Formula; Symmetry; System; Method; Remark; Result; experiment
BaMg2Bi2O8; R-3; -; PET-OMat-S+D3(BJ) (machine-learned potential); -; wavenumber of the lowest-lying optical phonon at the Brillouin zone centre (negative if imaginary) 78.40 1/cm; -
HfZr2Cu; P4/mmm; +1.6% biaxial strain in the (001) plane, other dimensions held; LDA; -; calculated band-gap energy 0.00 eV; -
FePd3; I4/mmm; -; PBEsol+DMFT; -; calculated band-gap energy 0.00 eV; FePd3 (Pm-3m): band gap 0 eV (a metal, no gap)
AuSnBi; F-43m; -; HSE06; -; calculated band-gap energy 0.00 eV; -
CaAg2Ga3; P6/mmm; -; HSE06; -; mean atomic volume 19.6 A^3/atom; -
Ga2AlPAs2; I-4m2; -; LDA; -; me* 0.08 m₀; -
MgB2O4; C2/c; -; r2SCAN; -; formation energy -2.73 eV atom⁻¹; -
ordered CaSe0.8Te0.2; I4/m; -; PBEsol; doubtful; me* 0.37 m₀; -
Sc3MgAg2; P4/mmm; -; AM05; -; formation energy -0.20 eV atom⁻¹; -
TaNi4Cu; F-43m; -; r2SCAN; -; "DOS near EF (about ±0.2 eV) 0.647 states/eV per atom; Drude ħω_p (rms average over x, y and z) 3.069 eV; directionally averaged resistivity–mean free path product 14.46 10⁻¹⁶ Ω m²"; -
WRh2; Cmcm; -; SevenNet-0 (machine-learned potential); -; mean atomic volume 14.7 A^3/atom; -
YTiRuAg; P4mm; -; LDA; -; "DOS near EF (about ±0.2 eV) 0.888 states/eV per atom; mean carrier speed at the Fermi energy 3.117 10⁵ m/s"; -
MgLa2HfO6; R-3; on the lattice of MgLa2GeO6; r²SCAN+D3(BJ); without LO-TO splitting; highest Γ-point phonon frequency 840 1/cm; -
Ta2Nb2CN; P3m1; -1% biaxial strain in the (0001) plane; r2SCAN; -; "lattice parameter along the a axis 3.085 angstrom; lattice parameter c 9.869 angstrom; mass density 11.71 g/cm3; average distance from each atom to its closest neighbor 2.173 angstrom; minimum first-shell distance around Ta 2.157 angstrom; maximum first-shell Ta–neighbour separation r_max 2.175 angstrom"; -
ordered YAl0.5In0.5Br4; P-1; -; rVV10; -; mean atomic volume 34.3 A^3/atom; -
HgP2; Pna21; -; LDA; doubtful: it includes the strain energy of another functional's geometry; formation energy 0.00 eV atom⁻¹; -